Simulation summary

formula  space group  case  theory  remark  result  observed
Sn9Pb  C2, no. 5  -  DFT (r2SCAN)  -  density of states at the Fermi level 0.394 states/eV per atom  -
CaF2-type NiSi2  -  -  DFT (LDA)  -  density 4.968 g/cm³; mean distance to the nearest neighbour 2.319 Å; lattice constant a 5.355 Å; mean distance from the Ni site to its 8 nearest neighbours 2.319 Å  density 4.83 g/cm³ (cubic, 298 K), a = 5.41 Å (C1 (CaF2 type))
zincblende VN  -  -  PW91  not the ground state  magnetic moment 0.5 μB per atom  -
Ti2ZrBa3O9  P4mm, no. 99  -2% (001) biaxial strain  DFT (PBEsol)  -  lattice constant a 3.971 Å; lattice constant c 12.50 Å; density 6.259 g/cm³; mean distance to the nearest neighbour 2.107 Å; shortest distance from O to its first shell of neighbours 1.817 Å; longest distance from O to its first shell of neighbours 2.233 Å  -
tau-MnAl  P4/mmm  -  r²SCAN+rVV10  -  volume 13 Å³ per atom  -
PbZrBa2O6  Fm-3m, no. 225  -2% (001) biaxial strain  r²SCAN+rVV10  -  electron effective mass 0.37 electron masses  -
GaInN2  P3m1, no. 156  -  DFT (PBEsol)  -  hole mass (harmonic mean over directions) 0.141 m_e  -
rocksalt ZnO  -  under +3% shear between [110] and [001]  DFT (PBE)  -  energy relative to the unstrained cell 2.341 meV/atom; shear stress 2.450 GPa  -
Ge3Si3N8  R3  -  MACE-MPA-0 (machine-learned potential)  -  shear modulus (Hill average) 118.2 GPa; Young's modulus (Hill average) 299.7 GPa; elastic constant C11 394.8 GPa; elastic constant C12 136.5 GPa; elastic constant C13 110.7 GPa; elastic constant C33 428.5 GPa  -
Ti2CoMgO6  R3, no. 146  under uniaxial strain of +1.2% in the [1-100] direction  LDA+U  -  magnetic moment 0.3 μB per atom  -
GaInCu2O4  C2/m, no. 12  pressurized to 7.5 GPa  DFT (r2SCAN)  -  longest distance from In to its first shell of neighbours 2.144 Å; change in volume -4.537 %  -
Cu2FeSiTe4  Fmm2  +1.6% biaxial strain in the (001) plane, other dimensions held  DFT (PBEsol)  -  largest spin moment on one atom 2.849 μB; energy relative to the unstrained cell 4.779 meV/atom; mean in-plane stress, positive in tension 1.929 GPa  -
MoW3Te8  Pm, no. 6  under uniaxial strain of -2% in the [100] direction  PBE+D3(BJ)  -  volume 25 Å³ per atom  -
orthorhombic Sr2Si  Pnma, no. 62  +1.5% (010) biaxial strain  HSE06@PBE  -  calculated smallest direct gap 0.879 eV  -
Ni5Fe2Mn  C222, no. 21  +1% (001) biaxial strain  MACE-MPA-0 (machine-learned potential)  -  energy relative to the unstrained cell 2.490 meV/atom; mean in-plane stress, positive in tension 3.432 GPa  -
ZnSiN2  R3m, no. 160  -  DFT (PBEsol)  -  calculated band gap 0.7 eV  -
PbCrO4  Cmmm, no. 65  -  MACE-MPA-0 (machine-learned potential)  -  shear modulus (Hill average) 48.73 GPa; Young's modulus (Hill average) 131.5 GPa  -
Mn7NbO12  Cm, no. 8  -  PBE+U  -  formation energy -2.1 eV per atom  -
VHfO4  P4/mmm, no. 123  pressurized to 12 GPa  DFT (PBE)  -  density of states within about 0.2 eV of the Fermi level 0.291 states/eV per atom; spin polarisation near the Fermi level 100 %; largest spin moment on one atom 0.991 μB  -
Nb6SiAs  Pm-3  on the lattice of V6SiAs  DFT (r2SCAN)  -  density of states within about 0.2 eV of the Fermi level 0.772 states/eV per atom  -
ScSi2TaO8  I-4m2, no. 119  +1.5% (110) biaxial strain  DFT (PBEsol)  -  calculated smallest direct gap 3.869 eV  -
CaTi2CrO7  P21/m  -  PBE+U  -  magnetic moment 0.2 μB per atom  -
HgRu3C  Pm-3m, no. 221  under uniaxial strain of -3% in the [110] direction  PET-OMat-S (machine-learned potential)  -  energy relative to the unstrained cell 11.46 meV/atom; uniaxial stress, positive in tension -9.038 GPa  -
Cu2SeBr2  Pmmm, no. 47  -  r²SCAN+D3(BJ)  -  lattice constant a 3.733 Å; lattice constant b 3.828 Å; lattice constant c 9.217 Å; density 4.613 g/cm³; mean distance to the nearest neighbour 2.352 Å; shortest distance from Se to its first shell of neighbours 2.357 Å  -